Computed values

HSE06 predicts that SrBi₂ZrO₆ (R3) (at 6 GPa) has a calculated band gap of 4.13 eV.
PET-OMat-S (machine-learned potential) gives BaSrMg₂SiGe (Imm2) a transverse speed of sound in a polycrystal of 2.661 km/s and an elastic Debye temperature of 288.9 K.
r²SCAN predicts that Rh₃Pd₃Zn₃InGa₂ (Cmm2) (at 8 GPa) has a volume of 13.7 Å³ per atom.
LDA predicts that TaAuCu (P6̄m2) has a formation energy of -0.08 eV per atom.